Calculated properties

lithium barium hafnium sulfide Li2BaHfS4 [I-42m]
functional: harmonic phonons in HSE06 (as a correction to r²SCAN's)
minimum Γ-point optical mode frequency with the HSE06 hybrid functional (imaginary modes negative): 83 1/cm
highest Γ-point phonon frequency without LO-TO splitting (HSE06): 372 1/cm
wavenumber of the softest cell-doubling phonon with the HSE06 hybrid functional (negative when imaginary): 52 1/cm
largest imaginary phonon frequency (HSE06, given as negative, 0 if none): 0 1/cm
HSE06 maximum phonon frequency ω_max: 412 1/cm
first moment of the normalized HSE06 phonon DOS: 200 1/cm

Li5AlH2F6 [P4332]
functional: harmonic phonons in HSE06 (as a correction to r²SCAN's)
minimum Γ-point optical mode frequency with the HSE06 hybrid functional (imaginary modes negative): 98 1/cm
highest Γ-point phonon frequency without LO-TO splitting (HSE06): 1168 1/cm
wavenumber of the softest cell-doubling phonon with the HSE06 hybrid functional (negative when imaginary): 71 1/cm
largest imaginary phonon frequency (HSE06, given as negative, 0 if none): 0 1/cm
HSE06 maximum phonon frequency ω_max: 1203 1/cm
first moment of the normalized HSE06 phonon DOS: 428 1/cm